Relaxed structures from a DFT study of the reaction O-H* + SiCl4 → O-SiCl3* + HCl (first ligand exchange) on hydroxylated monoclinic HfO2(-111), with 2.3 terminal OH, 2.3 bridging OH and 2.3 H2O per nm²

They can include metastable forms, forms that only their symmetry keeps from distorting, and reference structures, such as a clean host or a free molecule. Many lattices were held, and may come from another functional. Learned potentials proposed many of the starting structures, and made any amorphous part.

A slab (4 Cl, 24 H, 36 Hf, 84 O and 1 Si atoms), relaxed in r2SCAN+rVV10 with the first 54 atoms held:
149
Lattice="11.8704 0 0 -4.9449 11.0328 0 0 0 30" pbc="T T F"
H 5.781 0.335 6.001
H 0.175 4.016 6.002
H 6.436 7.677 6
H 2.74 1.61 6.149
H 3.403 8.965 6.148
O 3.085 2.509 6.249
H 2.27 3.106 6.204
H 9.008 5.277 6.155
H 8.532 6.772 6.204
O 3.746 9.864 6.249
H 2.931 10.46 6.204
O -2.521 6.178 6.25
O 6.57 0.337 6.549
O 7.226 7.679 6.548
O 0.965 4.016 6.55
H 7.351 2.435 6.778
H 1.745 6.111 6.779
H -3.86 9.795 6.774
O 7.866 3.129 7.224
O 2.26 6.805 7.224
O -3.345 10.486 7.223
O 10.631 0.476 7.784
O 5.025 4.154 7.785
O -0.58 7.831 7.784
O 4.208 0.469 7.934
O -1.397 4.146 7.936
O 4.867 7.824 7.936
Hf 9.511 2.274 8.338
Hf 3.906 5.952 8.338
Hf -1.699 9.63 8.337
Hf 3.778 2.548 8.42
Hf -1.828 6.225 8.42
Hf 4.438 9.903 8.42
O 8.237 0.675 8.486
O 2.632 4.353 8.487
O -2.974 8.031 8.483
Hf 6.253 0.118 8.598
O 1.75 1.951 8.561
Hf 0.649 3.796 8.598
O 8.016 5.628 8.565
Hf 6.913 7.473 8.598
O 2.41 9.307 8.561
Hf 0.501 0.396 8.899
Hf 6.766 4.074 8.9
Hf 1.161 7.751 8.899
O 5.815 2.093 9.198
O 0.21 5.771 9.199
O 6.476 9.449 9.198
O -0.583 2.231 9.48
O 5.682 5.909 9.48
O 0.077 9.586 9.479
O 8.479 3.11 9.806
O 2.873 6.789 9.806
O -2.731 10.466 9.805
O 3.74 2.848 10.458
O -1.866 6.527 10.458
O 4.4 10.203 10.458
O 6.617 0.164 10.836
O 1.013 3.841 10.836
O 7.277 7.519 10.836
O 0.206 0.29 11.021
O 6.471 3.969 11.022
O 0.866 7.647 11.022
Hf 5.462 1.995 11.356
Hf -0.144 5.674 11.356
Hf 6.122 9.351 11.357
O 4.205 0.413 11.602
Hf -0.266 2.294 11.612
O -1.4 4.092 11.601
Hf 6 5.972 11.614
O 4.866 7.769 11.604
Hf 0.394 9.651 11.619
O 9.645 1.686 11.813
Hf 8.508 3.486 11.809
O 4.04 5.363 11.812
Hf 2.903 7.163 11.809
O -1.565 9.04 11.815
Hf -2.7 10.839 11.811
Hf 8.392 0.101 12.038
Hf 2.786 3.779 12.037
Hf -2.819 7.455 12.038
O 1.769 1.806 12.39
O 8.035 5.486 12.392
O 2.428 9.164 12.39
O 7.232 1.935 12.572
O 1.627 5.615 12.57
O -3.976 9.292 12.572
O 4.513 2.926 12.936
O -1.095 6.602 12.937
O 5.171 10.283 12.936
O -0.246 2.648 13.622
O 6.017 6.319 13.627
O 0.409 10.005 13.635
O 8.828 3.547 13.937
O 3.226 7.222 13.938
O -2.376 10.902 13.945
O 2.43 3.681 14.179
O -3.174 7.353 14.186
O 3.094 11.031 14.188
Hf 1.477 1.707 14.515
Hf 7.742 5.383 14.52
Hf 2.14 9.059 14.516
Hf 7.595 1.971 14.794
O 6.499 3.819 14.85
Hf 1.988 5.649 14.791
Hf -3.615 9.325 14.796
O 0.236 0.141 14.86
O 5.609 1.415 14.915
O 0.002 5.094 14.905
O 0.894 7.494 14.853
O 6.267 8.772 14.894
Hf 4.469 3.23 14.967
Hf -1.137 6.904 14.971
Hf 5.13 10.58 14.971
Hf -1.276 3.506 15.088
Hf 4.992 7.183 15.092
Hf -0.615 10.864 15.114
O 9.636 1.626 15.47
O 4.029 5.303 15.475
O -1.575 8.974 15.472
O 3.219 1.642 15.617
O 9.486 5.302 15.631
O 3.884 8.978 15.631
O 0.381 2.664 16.183
O 6.649 6.34 16.189
O 1.069 9.992 16.177
H 0.897 3.381 16.597
H 7.164 7.047 16.622
H 1.577 10.679 16.643
O 7.273 1.751 16.849
O 1.664 5.383 16.844
O -3.957 9.054 16.84
O 5.16 3.231 17.14
O -0.447 6.926 17.149
O 5.818 10.602 17.147
H 11.122 0.464 17.248
H 5.995 2.646 17.173
H 0.361 6.319 17.191
H -0.09 7.821 17.249
H 6.626 9.991 17.185
H 5.483 4.137 17.261
H 8.065 1.765 17.395
H 2.466 5.389 17.376
H -3.172 9.07 17.398
Cl -1.165 10.725 18.291
Cl 2.29 2.614 18.91
Si 3.438 1.155 19.678
Cl 5.212 1.873 20.307
Cl 2.467 0.283 21.223

A slab (4 Cl, 24 H, 36 Hf, 84 O and 1 Si atoms), relaxed in r2SCAN+rVV10 with the first 54 atoms held:
149
Lattice="11.8704 0 0 -4.9449 11.0328 0 0 0 30" pbc="T T F"
H 5.781 0.335 6.001
H 0.175 4.016 6.002
H 6.436 7.677 6
H 2.74 1.61 6.149
H 3.403 8.965 6.148
O 3.085 2.509 6.249
H 2.27 3.106 6.204
H 9.008 5.277 6.155
H 8.532 6.772 6.204
O 3.746 9.864 6.249
H 2.931 10.46 6.204
O -2.521 6.178 6.25
O 6.57 0.337 6.549
O 7.226 7.679 6.548
O 0.965 4.016 6.55
H 7.351 2.435 6.778
H 1.745 6.111 6.779
H -3.86 9.795 6.774
O 7.866 3.129 7.224
O 2.26 6.805 7.224
O -3.345 10.486 7.223
O 10.631 0.476 7.784
O 5.025 4.154 7.785
O -0.58 7.831 7.784
O 4.208 0.469 7.934
O -1.397 4.146 7.936
O 4.867 7.824 7.936
Hf 9.511 2.274 8.338
Hf 3.906 5.952 8.338
Hf -1.699 9.63 8.337
Hf 3.778 2.548 8.42
Hf -1.828 6.225 8.42
Hf 4.438 9.903 8.42
O 8.237 0.675 8.486
O 2.632 4.353 8.487
O -2.974 8.031 8.483
Hf 6.253 0.118 8.598
O 1.75 1.951 8.561
Hf 0.649 3.796 8.598
O 8.016 5.628 8.565
Hf 6.913 7.473 8.598
O 2.41 9.307 8.561
Hf 0.501 0.396 8.899
Hf 6.766 4.074 8.9
Hf 1.161 7.751 8.899
O 5.815 2.093 9.198
O 0.21 5.771 9.199
O 6.476 9.449 9.198
O -0.583 2.231 9.48
O 5.682 5.909 9.48
O 0.077 9.586 9.479
O 8.479 3.11 9.806
O 2.873 6.789 9.806
O -2.731 10.466 9.805
O 4.414 10.218 10.446
O 3.731 2.838 10.463
O -1.856 6.548 10.452
O 6.613 0.183 10.837
O 1.015 3.839 10.834
O 7.284 7.532 10.845
O 0.208 0.297 11.017
O 6.467 3.967 11.019
O 0.854 7.636 11.028
Hf 5.452 2 11.349
Hf -0.138 5.669 11.351
Hf 6.131 9.356 11.354
O -1.41 4.085 11.544
O 4.207 0.412 11.598
Hf -0.272 2.295 11.606
Hf 5.992 5.98 11.616
O 4.866 7.77 11.57
Hf 0.4 9.651 11.642
O 9.638 1.696 11.842
Hf 8.511 3.51 11.797
O 4.04 5.351 11.804
Hf 2.904 7.157 11.799
Hf -2.688 10.86 11.824
O -1.549 9.043 11.883
Hf 8.392 0.095 12.016
Hf -2.818 7.45 12.038
Hf 2.781 3.773 12.052
O 2.445 9.168 12.331
O 1.743 1.812 12.406
O 8.018 5.496 12.377
O 7.216 1.953 12.588
O 1.637 5.587 12.578
O -3.949 9.33 12.572
O -1.16 6.475 12.934
O 5.157 10.269 12.912
O 4.516 2.922 12.951
O -0.241 2.743 13.617
O 6.016 6.335 13.627
O 0.462 10.048 13.652
O 8.791 3.579 13.917
O 3.283 7.23 13.891
O 2.637 0.016 14.051
O 8.026 0 14.148
O 2.44 3.665 14.207
O -3.186 7.367 14.17
Hf 1.417 1.754 14.548
Hf 7.737 5.422 14.518
O 0.832 7.474 14.467
Hf 2.182 9.004 14.463
O 0.209 0.159 14.719
Hf 7.561 1.977 14.7
Hf 2.006 5.701 14.788
Hf -3.61 9.356 14.78
O 6.499 3.826 14.939
Hf -1.11 6.925 14.947
O 6.287 8.79 14.874
Hf 5.119 10.607 14.941
O 5.553 1.434 14.988
Hf 4.49 3.311 14.973
Hf -1.309 3.548 15.093
O 0.082 5.107 15.145
Hf 4.997 7.217 15.114
Hf -0.554 10.795 15.204
O 9.521 1.671 15.439
O 4.08 5.286 15.397
O -1.576 8.954 15.386
O -2.383 5.322 15.608
O 3.93 9.017 15.58
O 3.061 1.783 15.986
O 0.173 2.522 16.146
O 1.152 9.784 16.08
O 6.674 6.385 16.177
O 2.151 6.817 16.553
H 7.192 7.081 16.622
H 0.674 3.004 16.835
O -3.942 9.136 16.809
O 7.273 1.753 16.921
H 1.557 10.05 16.909
H 0.669 7.033 16.986
O -0.344 7.167 17.042
H 6.615 10.036 17.125
O 5.824 10.671 17.065
H 11.175 0.51 17.216
H 6.388 2.043 17.242
O 4.786 2.948 17.173
H 2.651 6.388 17.258
H -0.461 8.103 17.257
H -3.225 9.33 17.423
H 7.949 1.896 17.592
Si 3.29 2.093 17.722
Cl 2.176 4.035 17.698
Cl 4.391 0.063 17.808
H 4.969 3.688 17.768
Cl 1.525 1.009 18.371
Cl 3.937 2.457 19.758

A slab (4 Cl, 24 H, 36 Hf, 84 O and 1 Si atoms), relaxed in r2SCAN+rVV10 with the first 54 atoms held:
149
Lattice="11.8704 0 0 -4.9449 11.0328 0 0 0 30" pbc="T T F"
H 5.781 0.335 6.001
H 0.175 4.016 6.002
H 6.436 7.677 6
H 2.74 1.61 6.149
H 3.403 8.965 6.148
O 3.085 2.509 6.249
H 2.27 3.106 6.204
H 9.008 5.277 6.155
H 8.532 6.772 6.204
O 3.746 9.864 6.249
H 2.931 10.46 6.204
O -2.521 6.178 6.25
O 6.57 0.337 6.549
O 7.226 7.679 6.548
O 0.965 4.016 6.55
H 7.351 2.435 6.778
H 1.745 6.111 6.779
H -3.86 9.795 6.774
O 7.866 3.129 7.224
O 2.26 6.805 7.224
O -3.345 10.486 7.223
O 10.631 0.476 7.784
O 5.025 4.154 7.785
O -0.58 7.831 7.784
O 4.208 0.469 7.934
O -1.397 4.146 7.936
O 4.867 7.824 7.936
Hf 9.511 2.274 8.338
Hf 3.906 5.952 8.338
Hf -1.699 9.63 8.337
Hf 3.778 2.548 8.42
Hf -1.828 6.225 8.42
Hf 4.438 9.903 8.42
O 8.237 0.675 8.486
O 2.632 4.353 8.487
O -2.974 8.031 8.483
Hf 6.253 0.118 8.598
O 1.75 1.951 8.561
Hf 0.649 3.796 8.598
O 8.016 5.628 8.565
Hf 6.913 7.473 8.598
O 2.41 9.307 8.561
Hf 0.501 0.396 8.899
Hf 6.766 4.074 8.9
Hf 1.161 7.751 8.899
O 5.815 2.093 9.198
O 0.21 5.771 9.199
O 6.476 9.449 9.198
O -0.583 2.231 9.48
O 5.682 5.909 9.48
O 0.077 9.586 9.479
O 8.479 3.11 9.806
O 2.873 6.789 9.806
O -2.731 10.466 9.805
O 3.748 2.86 10.459
O -1.857 6.549 10.451
O 4.402 10.211 10.453
O 6.624 0.18 10.84
O 1.015 3.843 10.835
O 7.279 7.521 10.832
O 0.202 0.296 11.022
O 6.471 3.968 11.025
O 0.863 7.653 11.023
Hf 5.462 1.994 11.338
Hf -0.139 5.68 11.354
Hf 6.128 9.348 11.351
O -1.405 4.091 11.542
O 4.199 0.414 11.554
Hf -0.273 2.301 11.616
Hf 5.996 5.98 11.621
O 4.861 7.768 11.576
Hf 0.395 9.66 11.63
O 9.642 1.693 11.842
Hf 8.519 3.511 11.8
O 4.046 5.356 11.836
Hf 2.901 7.169 11.812
Hf -2.699 10.846 11.813
O -1.546 9.04 11.861
Hf 8.399 0.091 12.034
Hf 2.773 3.787 12.037
Hf -2.816 7.454 12.034
O 1.757 1.818 12.379
O 8.028 5.501 12.379
O 2.425 9.169 12.387
O 7.234 1.954 12.597
O 1.63 5.62 12.559
O -3.971 9.294 12.555
O 4.503 2.864 12.942
O -1.131 6.523 12.938
O 5.159 10.258 12.925
O -0.233 2.739 13.629
O 6.029 6.371 13.629
O 0.457 10.15 13.633
O 8.872 3.594 13.921
O 3.265 7.231 13.939
O -2.359 10.927 13.935
O 8.037 0.011 14.178
O 2.435 3.715 14.171
O -3.167 7.375 14.179
Hf 1.482 1.724 14.492
Hf 7.765 5.42 14.511
Hf 2.146 9.069 14.52
O 0.854 7.519 14.59
O 0.228 0.149 14.748
Hf 7.634 2.018 14.704
O 6.488 3.849 14.745
Hf 2.017 5.697 14.797
Hf -3.61 9.349 14.777
Hf 4.506 3.247 14.921
O 6.275 8.776 14.921
Hf -1.115 6.94 14.969
Hf 5.133 10.588 14.958
Hf -1.258 3.538 15.134
O 0.072 5.111 15.093
Hf 5.003 7.194 15.125
Hf -0.599 10.883 15.14
O 5.732 1.448 15.187
O 9.603 1.616 15.431
O -1.574 9.014 15.421
O 3.259 1.676 15.53
O 4.076 5.243 15.471
O -2.356 5.339 15.608
O 3.89 9.003 15.62
O 0.338 2.526 16.18
O 6.678 6.333 16.184
O 0.996 9.856 16.18
H 7.196 7.014 16.648
O 1.988 6.368 16.748
O 7.805 2.945 16.785
O -3.917 9.154 16.826
H 0.896 2.921 16.874
H 1.411 10.347 16.905
H 6.926 3.282 17.055
H 0.573 6.801 17.088
O -0.386 7.18 17.064
H -0.251 8.138 17.14
O 5.856 10.682 17.101
H 11.164 0.547 17.178
H 6.664 10.071 17.164
O 5.041 3.273 17.335
H 4.628 4.157 17.388
H 2.45 5.846 17.414
H -3.14 9.185 17.393
H 8.047 2.316 17.483
Cl 3.339 0.449 18.216
Cl 2.473 3.445 18.373
Si 4.399 2.246 18.537
Cl 6.284 1.058 18.557
Cl 4.653 2.842 20.477

A slab (4 Cl, 24 H, 36 Hf, 84 O and 1 Si atoms), relaxed in r2SCAN+rVV10 with the first 54 atoms held:
149
Lattice="11.8704 0 0 -4.9449 11.0328 0 0 0 30" pbc="T T F"
H 5.781 0.335 6.001
H 0.175 4.016 6.002
H 6.436 7.677 6
H 2.74 1.61 6.149
H 3.403 8.965 6.148
O 3.085 2.509 6.249
H 2.27 3.106 6.204
H 9.008 5.277 6.155
H 8.532 6.772 6.204
O 3.746 9.864 6.249
H 2.931 10.46 6.204
O -2.521 6.178 6.25
O 6.57 0.337 6.549
O 7.226 7.679 6.548
O 0.965 4.016 6.55
H 7.351 2.435 6.778
H 1.745 6.111 6.779
H -3.86 9.795 6.774
O 7.866 3.129 7.224
O 2.26 6.805 7.224
O -3.345 10.486 7.223
O 10.631 0.476 7.784
O 5.025 4.154 7.785
O -0.58 7.831 7.784
O 4.208 0.469 7.934
O -1.397 4.146 7.936
O 4.867 7.824 7.936
Hf 9.511 2.274 8.338
Hf 3.906 5.952 8.338
Hf -1.699 9.63 8.337
Hf 3.778 2.548 8.42
Hf -1.828 6.225 8.42
Hf 4.438 9.903 8.42
O 8.237 0.675 8.486
O 2.632 4.353 8.487
O -2.974 8.031 8.483
Hf 6.253 0.118 8.598
O 1.75 1.951 8.561
Hf 0.649 3.796 8.598
O 8.016 5.628 8.565
Hf 6.913 7.473 8.598
O 2.41 9.307 8.561
Hf 0.501 0.396 8.899
Hf 6.766 4.074 8.9
Hf 1.161 7.751 8.899
O 5.815 2.093 9.198
O 0.21 5.771 9.199
O 6.476 9.449 9.198
O -0.583 2.231 9.48
O 5.682 5.909 9.48
O 0.077 9.586 9.479
O 8.479 3.11 9.806
O 2.873 6.789 9.806
O -2.731 10.466 9.805
O -1.864 6.539 10.448
O 3.745 2.857 10.461
O 4.402 10.209 10.456
O 6.626 0.171 10.843
O 1.02 3.839 10.837
O 7.271 7.522 10.83
O 0.209 0.303 11.024
O 6.469 3.966 11.022
O 0.864 7.644 11.025
Hf 5.464 1.988 11.345
Hf -0.141 5.676 11.352
Hf 6.12 9.358 11.359
O 4.204 0.408 11.555
Hf -0.269 2.305 11.617
O -1.405 4.094 11.562
Hf 6.001 5.974 11.607
O 4.861 7.77 11.613
Hf 0.396 9.653 11.627
O 9.642 1.699 11.83
Hf 8.513 3.506 11.8
O 4.046 5.348 11.819
Hf 2.9 7.149 11.818
O -1.552 9.04 11.836
Hf -2.693 10.849 11.813
Hf 8.4 0.1 12.04
Hf -2.821 7.459 12.023
Hf 2.791 3.774 12.051
O 1.765 1.824 12.402
O 8.025 5.499 12.381
O 2.436 9.151 12.387
O 7.234 1.955 12.592
O 1.62 5.601 12.569
O -3.969 9.299 12.55
O 4.5 2.843 12.945
O -1.129 6.559 12.925
O 5.168 10.294 12.93
O -0.234 2.724 13.631
O 6.006 6.32 13.618
O 0.435 10.091 13.631
O 8.839 3.594 13.926
O -2.353 10.905 13.931
O 3.251 7.156 13.965
O 8.029 0.014 14.178
O 2.511 3.747 14.229
O -3.182 7.37 14.168
Hf 1.472 1.715 14.51
Hf 7.738 5.408 14.516
Hf 2.14 9.063 14.506
Hf 7.63 2.01 14.733
O 0.85 7.502 14.659
O 0.24 0.155 14.812
O 6.471 3.836 14.79
Hf 1.926 5.685 14.814
O 6.288 8.819 14.82
Hf -3.598 9.357 14.771
Hf 4.521 3.139 14.977
O 0.002 5.127 14.973
Hf -1.16 6.934 14.954
Hf 5.127 10.64 14.983
O 5.695 1.403 15.089
Hf -1.283 3.527 15.125
Hf 5.057 7.302 15.057
Hf -0.592 10.836 15.171
O 9.615 1.641 15.385
O -1.581 8.992 15.443
O 3.219 1.607 15.567
O -2.387 5.329 15.622
O 4.11 5.34 15.628
O 3.898 8.997 15.574
O 0.38 2.638 16.135
O 6.655 6.416 16.159
O 1.043 9.829 16.152
H 4.305 5.095 16.55
H 7.188 7.106 16.605
O -3.948 9.006 16.798
O 7.637 2.648 16.857
H 0.852 2.962 16.912
O 1.759 5.864 16.853
H 1.606 10.257 16.852
H 6.763 3.001 17.12
O 4.83 3.248 17.129
O -0.454 7.128 17.081
H -0.16 8.053 17.122
O 5.794 10.541 17.077
H 0.404 6.59 17.164
H 6.556 9.921 17.243
H 7.828 1.845 17.444
H -3.169 9.006 17.365
H 2.395 5.802 17.567
H 5.061 10.49 17.727
Cl 7.947 0.029 18.113
Cl 4.18 0.372 18.114
Si 4.257 2.442 18.36
Cl 2.346 3.025 18.833
Cl 5.396 2.716 20.011

A slab (4 Cl, 24 H, 36 Hf, 84 O and 1 Si atoms), relaxed in r2SCAN+rVV10 with the first 54 atoms held:
149
Lattice="11.8704 0 0 -4.9449 11.0328 0 0 0 30" pbc="T T F"
H 5.781 0.335 6.001
H 0.175 4.016 6.002
H 6.436 7.677 6
H 2.74 1.61 6.149
H 3.403 8.965 6.148
O 3.085 2.509 6.249
H 2.27 3.106 6.204
H 9.008 5.277 6.155
H 8.532 6.772 6.204
O 3.746 9.864 6.249
H 2.931 10.46 6.204
O -2.521 6.178 6.25
O 6.57 0.337 6.549
O 7.226 7.679 6.548
O 0.965 4.016 6.55
H 7.351 2.435 6.778
H 1.745 6.111 6.779
H -3.86 9.795 6.774
O 7.866 3.129 7.224
O 2.26 6.805 7.224
O -3.345 10.486 7.223
O 10.631 0.476 7.784
O 5.025 4.154 7.785
O -0.58 7.831 7.784
O 4.208 0.469 7.934
O -1.397 4.146 7.936
O 4.867 7.824 7.936
Hf 9.511 2.274 8.338
Hf 3.906 5.952 8.338
Hf -1.699 9.63 8.337
Hf 3.778 2.548 8.42
Hf -1.828 6.225 8.42
Hf 4.438 9.903 8.42
O 8.237 0.675 8.486
O 2.632 4.353 8.487
O -2.974 8.031 8.483
Hf 6.253 0.118 8.598
O 1.75 1.951 8.561
Hf 0.649 3.796 8.598
O 8.016 5.628 8.565
Hf 6.913 7.473 8.598
O 2.41 9.307 8.561
Hf 0.501 0.396 8.899
Hf 6.766 4.074 8.9
Hf 1.161 7.751 8.899
O 5.815 2.093 9.198
O 0.21 5.771 9.199
O 6.476 9.449 9.198
O -0.583 2.231 9.48
O 5.682 5.909 9.48
O 0.077 9.586 9.479
O 8.479 3.11 9.806
O 2.873 6.789 9.806
O -2.731 10.466 9.805
O 4.407 10.217 10.449
O 3.744 2.855 10.462
O -1.858 6.548 10.453
O 6.618 0.187 10.839
O 1.017 3.845 10.836
O 7.282 7.518 10.836
O 0.205 0.296 11.021
O 6.472 3.971 11.023
O 0.859 7.647 11.026
Hf 5.458 1.998 11.347
Hf 6.131 9.35 11.348
Hf -0.141 5.676 11.352
O -1.409 4.089 11.532
O 4.2 0.414 11.57
Hf -0.27 2.301 11.608
Hf 5.994 5.98 11.624
O 4.866 7.771 11.575
Hf 0.393 9.661 11.643
O 9.644 1.699 11.846
Hf 8.515 3.514 11.801
O 4.041 5.361 11.819
Hf 2.902 7.172 11.8
Hf -2.695 10.841 11.819
O -1.547 9.03 11.868
Hf 8.396 0.101 12.022
Hf 2.782 3.784 12.044
Hf -2.82 7.445 12.041
O 1.762 1.812 12.383
O 8.016 5.498 12.395
O 2.433 9.179 12.355
O 7.228 1.96 12.597
O 1.636 5.612 12.566
O -3.97 9.295 12.559
O -1.153 6.481 12.944
O 5.16 10.264 12.913
O 4.517 2.905 12.953
O -0.222 2.769 13.61
O 6.013 6.334 13.645
O 0.452 10.118 13.648
O 8.832 3.592 13.924
O 3.28 7.248 13.907
O -2.342 10.927 13.952
O 8.049 0.015 14.166
O 2.433 3.703 14.187
O -3.166 7.376 14.191
Hf 1.479 1.725 14.495
Hf 7.745 5.413 14.538
O 0.831 7.509 14.484
Hf 2.161 9.044 14.48
O 0.222 0.16 14.725
Hf 7.609 2.002 14.715
Hf 2.017 5.715 14.763
Hf -3.607 9.352 14.781
O 6.275 8.787 14.905
Hf 5.135 10.597 14.938
O 5.661 1.445 15.05
Hf 4.482 3.238 14.963
O 6.516 3.826 14.952
Hf -1.108 6.943 14.965
Hf -1.259 3.55 15.105
Hf 4.99 7.205 15.13
O 0.098 5.128 15.159
Hf -0.591 10.878 15.185
O 9.597 1.675 15.442
O 4.059 5.263 15.45
O -1.576 9.002 15.458
O 3.204 1.658 15.604
O -2.363 5.325 15.614
O 3.907 9.024 15.607
O 1.075 9.801 16.113
O 0.301 2.538 16.166
O 6.671 6.381 16.195
O 2.108 6.707 16.602
H 7.183 7.073 16.648
H 0.804 3.017 16.847
O -3.942 9.215 16.831
H 1.526 10.025 16.93
O 7.486 1.819 16.957
H 0.663 6.972 17.004
H 11.2 0.617 17.102
O -0.346 7.181 17.052
O 5.856 10.761 17.082
H -0.388 8.139 17.182
H 6.654 10.131 17.15
O 4.587 3.189 17.313
H 2.588 6.233 17.291
H 6.65 1.576 17.401
H 4.542 4.152 17.449
H -3.181 9.316 17.412
H 8.248 1.496 17.452
Cl 4.784 0.518 17.986
Cl 2.161 4.099 18.335
Si 3.544 2.387 18.404
Cl 1.902 1.083 18.541
Cl 4.31 2.69 20.279

A slab (4 Cl, 24 H, 36 Hf, 84 O and 1 Si atoms), relaxed in r2SCAN+rVV10 with the first 54 atoms held:
149
Lattice="11.8704 0 0 -4.9449 11.0328 0 0 0 30" pbc="T T F"
H 5.781 0.335 6.001
H 0.175 4.016 6.002
H 6.436 7.677 6
H 2.74 1.61 6.149
H 3.403 8.965 6.148
O 3.085 2.509 6.249
H 2.27 3.106 6.204
H 9.008 5.277 6.155
H 8.532 6.772 6.204
O 3.746 9.864 6.249
H 2.931 10.46 6.204
O -2.521 6.178 6.25
O 6.57 0.337 6.549
O 7.226 7.679 6.548
O 0.965 4.016 6.55
H 7.351 2.435 6.778
H 1.745 6.111 6.779
H -3.86 9.795 6.774
O 7.866 3.129 7.224
O 2.26 6.805 7.224
O -3.345 10.486 7.223
O 10.631 0.476 7.784
O 5.025 4.154 7.785
O -0.58 7.831 7.784
O 4.208 0.469 7.934
O -1.397 4.146 7.936
O 4.867 7.824 7.936
Hf 9.511 2.274 8.338
Hf 3.906 5.952 8.338
Hf -1.699 9.63 8.337
Hf 3.778 2.548 8.42
Hf -1.828 6.225 8.42
Hf 4.438 9.903 8.42
O 8.237 0.675 8.486
O 2.632 4.353 8.487
O -2.974 8.031 8.483
Hf 6.253 0.118 8.598
O 1.75 1.951 8.561
Hf 0.649 3.796 8.598
O 8.016 5.628 8.565
Hf 6.913 7.473 8.598
O 2.41 9.307 8.561
Hf 0.501 0.396 8.899
Hf 6.766 4.074 8.9
Hf 1.161 7.751 8.899
O 5.815 2.093 9.198
O 0.21 5.771 9.199
O 6.476 9.449 9.198
O -0.583 2.231 9.48
O 5.682 5.909 9.48
O 0.077 9.586 9.479
O 8.479 3.11 9.806
O 2.873 6.789 9.806
O -2.731 10.466 9.805
O 3.748 2.86 10.459
O -1.857 6.55 10.451
O 4.402 10.211 10.453
O 6.624 0.181 10.84
O 1.015 3.844 10.835
O 7.279 7.52 10.832
O 0.202 0.296 11.022
O 6.471 3.967 11.025
O 0.863 7.653 11.022
Hf 5.461 1.994 11.338
Hf -0.14 5.68 11.353
Hf 6.128 9.348 11.35
O -1.405 4.091 11.542
O 4.199 0.414 11.553
Hf -0.274 2.301 11.616
Hf 5.996 5.98 11.621
O 4.861 7.768 11.576
Hf 0.395 9.66 11.631
O 9.642 1.693 11.841
Hf 8.519 3.51 11.8
O 4.046 5.356 11.836
Hf 2.901 7.168 11.812
Hf -2.699 10.846 11.813
O -1.547 9.04 11.861
Hf 8.399 0.091 12.033
Hf 2.772 3.787 12.037
Hf -2.816 7.455 12.034
O 1.757 1.817 12.378
O 8.028 5.5 12.379
O 2.424 9.168 12.387
O 7.234 1.954 12.598
O 1.629 5.62 12.559
O -3.972 9.293 12.554
O 4.502 2.863 12.943
O -1.131 6.524 12.938
O 5.158 10.257 12.924
O -0.233 2.739 13.629
O 6.029 6.372 13.629
O 0.455 10.149 13.635
O 8.872 3.594 13.922
O 3.265 7.229 13.94
O -2.358 10.926 13.936
O 8.036 0.01 14.177
O 2.434 3.716 14.17
O -3.167 7.375 14.179
Hf 1.482 1.723 14.491
Hf 7.766 5.42 14.509
Hf 2.145 9.069 14.519
O 0.856 7.517 14.597
O 0.227 0.147 14.742
Hf 7.634 2.017 14.703
O 6.487 3.85 14.74
Hf 2.016 5.695 14.799
Hf -3.61 9.35 14.779
Hf 4.507 3.247 14.921
O 6.276 8.775 14.925
Hf -1.116 6.939 14.969
Hf 5.132 10.587 14.957
Hf -1.259 3.536 15.135
O 0.07 5.109 15.09
Hf 5.003 7.194 15.125
Hf -0.599 10.882 15.147
O 5.733 1.449 15.194
O 9.603 1.613 15.428
O -1.571 9.012 15.422
O 3.258 1.678 15.527
O 4.075 5.242 15.473
O -2.357 5.339 15.608
O 3.889 9.002 15.62
O 0.336 2.522 16.18
O 6.678 6.331 16.184
O 1.002 9.856 16.18
H 7.195 7.01 16.651
O 7.824 2.968 16.776
O 1.977 6.343 16.758
O -3.913 9.171 16.828
H 0.896 2.909 16.876
H 1.424 10.344 16.903
H 6.949 3.325 17.031
H 0.564 6.789 17.097
O -0.391 7.174 17.068
H -0.253 8.131 17.146
O 5.854 10.69 17.097
H 11.154 0.558 17.173
H 6.665 10.085 17.163
O 5.059 3.27 17.337
H 4.634 4.148 17.397
H 2.451 5.833 17.423
H -3.137 9.198 17.397
H 8.035 2.334 17.481
Cl 3.422 0.398 18.169
Cl 2.489 3.376 18.381
Cl 6.347 1.069 18.548
Si 4.436 2.22 18.528
Cl 4.669 2.785 20.481
